Calculated properties

Mg2Pt4ZnSi3 (space group P-4m2) was studied in r²SCAN, where its absolute value of the nuclear quadrupole coupling constant of zinc equals 6.08 MHz and its highest-frequency Zn NQR line equals 1.82 MHz.
Within r²SCAN, Ba2Au4GaSi3 (space group P-4m2) is found to have an absolute value of the nuclear quadrupole coupling constant of gallium of 20.2 MHz and a highest-frequency Ga NQR line of 10.1 MHz.
Pd4InSb (space group Pnma) was studied in r²SCAN, where its absolute value of the nuclear quadrupole coupling constant of antimony equals 168 MHz and its highest-frequency Sb NQR line equals 47.3 MHz.
C6H8ClNO2 (space group P-1) was studied in r2SCAN+rVV10, where its absolute value of the nuclear quadrupole coupling constant of chlorine equals 6.91 MHz and its highest-frequency Cl NQR line equals 3.98 MHz.
Sr2ZnTaO6 (space group C2/m) was studied in r²SCAN, where its absolute value of the nuclear quadrupole coupling constant of zinc equals 0.778 MHz, its highest-frequency Zn NQR line equals 0.221 MHz, its principal EFG component Vzz at the Ta site equals 2.29 ×10²¹ V/m², its asymmetry parameter of the electric field gradient at Ta equals 0.86, its absolute value of the nuclear quadrupole coupling constant of tantalum equals 176 MHz and its highest-frequency Ta NQR line equals 34.7 MHz.
BaZnMnF7 (space group P21/c) was studied in r2SCAN+U, where its absolute value of the nuclear quadrupole coupling constant of zinc equals 12.4 MHz, its highest-frequency Zn NQR line equals 3.58 MHz, its principal EFG component Vzz at the Mn site equals -7.29 ×10²¹ V/m², its asymmetry parameter of the electric field gradient at Mn equals 0.70, its absolute value of the nuclear quadrupole coupling constant of manganese equals 58.2 MHz and its highest-frequency Mn NQR line equals 16.2 MHz.
Within r2SCAN+rVV10, C22H20F4I2N4O2 (space group P-1) is found to have an absolute value of the nuclear quadrupole coupling constant of iodine of 2219 MHz and a highest-frequency I NQR line of 665 MHz.
Within r2SCAN+U, LiSrTiF6 (space group Cc) is found to have an absolute value of the nuclear quadrupole coupling constant of strontium of 24.2 MHz, a highest-frequency Sr NQR line of 4.02 MHz, a principal EFG component Vzz at the Ti site of 7.79 ×10²¹ V/m², an asymmetry parameter of the electric field gradient at Ti of 0.11, an absolute value of the nuclear quadrupole coupling constant of titanium of 46.5 MHz and a highest-frequency Ti NQR line of 9.96 MHz.
SrCaRh (space group Cmce) was studied in r²SCAN, where its absolute value of the nuclear quadrupole coupling constant of calcium equals 4.47 MHz, its highest-frequency Ca NQR line equals 0.946 MHz, its principal EFG component Vzz at the Rh site equals 2.05 ×10²¹ V/m² and its asymmetry parameter of the electric field gradient at Rh equals 0.48.
ScRuGe (space group P-62m) was studied in r²SCAN, where its absolute value of the nuclear quadrupole coupling constant of ruthenium equals 89.5 MHz and its highest-frequency Ru NQR line equals 26.3 MHz.
In2HfBr6 (space group R-3) was studied in r2SCAN+rVV10, where its absolute value of the nuclear quadrupole coupling constant of hafnium equals 200 MHz, its highest-frequency Hf NQR line equals 42.8 MHz, its principal EFG component Vzz at the Br site equals 9.38 ×10²¹ V/m², its asymmetry parameter of the electric field gradient at Br equals 0.11, its absolute value of the nuclear quadrupole coupling constant of bromine equals 70.0 MHz and its highest-frequency Br NQR line equals 35.1 MHz.
Within r²SCAN, Mg3PtIn3Ge2 (space group P-62m) is found to have an absolute value of the nuclear quadrupole coupling constant of indium of 108 MHz, a highest-frequency In NQR line of 16.9 MHz, a principal EFG component Vzz at the Ge site of -4.17 ×10²¹ V/m², an asymmetry parameter of the electric field gradient at Ge of 0.00, an absolute value of the nuclear quadrupole coupling constant of germanium of 19.7 MHz and a highest-frequency Ge NQR line of 3.29 MHz.